Calculated properties

Formula; Symmetry; Case; Method; Remark; Nearest-neighbour B–Se distance, charge state +3 [Å]; Displacement of B from the lattice site in charge state +3 [Å]; Nearest-neighbour B–Se distance, charge state +1 [Å]; Displacement of B from the lattice site in charge state +1 [Å]; Nearest-neighbour B–Ge distance, charge state 0 [Å]; Displacement of B from the lattice site in charge state 0 [Å]
Ge4Se3S; P-1, no. 2; B-for-Se substitution, ordered-alloy cell, site 2i, Ge coordination number 3, mean interatomic distance to these Ge atoms 2.56 Å; HSE06; this charge state isn't settled; 2.01; 3.17; 2.09; 1.28; 2.11; 1.14